DFT results

GGA-PBE gives YInGa2O6 (space group R3) (+1% biaxial strain in the (10-10) plane) an energy difference ΔE with respect to the unstrained lattice of 1.576 meV/atom and a half-trace of the in-plane stress tensor (compression negative) of 2.301 GPa. PBE+D4 predicts that InBP2 (space group P-4m2, #115) (+3% biaxial strain in the (001) plane, other dimensions held) has an energy difference ΔE with respect to the unstrained lattice of 19.26 meV/atom and a half-trace of the in-plane stress tensor (compression negative) of 5.549 GPa. rigid-ion Morse (force field) gives MgZn4O5 (space group C2/m) (+2.25% uniaxial strain along [001], other dimensions held) an energy difference ΔE with respect to the unstrained lattice of 4.854 meV/atom and a uniaxial normal stress (compression negative) of 7.480 GPa. PET-OMAD-S (machine-learned potential) predicts that ordered In0.625Ga0.375Te (space group C2, #5) (+1.5% shear strain between [100] and [010]) has an energy difference ΔE with respect to the unstrained lattice of 0.343 meV/atom and a shear stress of 0.251 GPa. GFN1-xTB (tight binding) gives In2Ga3AlN6 (space group Cm) (+1.5% biaxial strain in the (001) plane) an energy difference ΔE with respect to the unstrained lattice of 2.862 meV/atom and a half-trace of the in-plane stress tensor (compression negative) of 2.119 GPa. r²SCAN gives Pb2TiSnO6 (space group I4mm, #107) (+1.6% biaxial strain in the (001) plane) an energy difference ΔE with respect to the unstrained lattice of 5.185 meV/atom and a half-trace of the in-plane stress tensor (compression negative) of 4.191 GPa. GGA-PBEsol predicts that BaNi2PAs (space group I4mm, #107) (-0.5% biaxial strain in the (001) plane) has an energy difference ΔE with respect to the unstrained lattice of 0.327 meV/atom and a half-trace of the in-plane stress tensor (compression negative) of -0.404 GPa. CHGNet 0.3.0 (machine-learned potential) predicts that LaNi4Cu (space group P-6m2, #187) (+1.5% uniaxial strain along [0001]) has an energy difference ΔE with respect to the unstrained lattice of 1.188 meV/atom and a uniaxial normal stress (compression negative) of 1.654 GPa.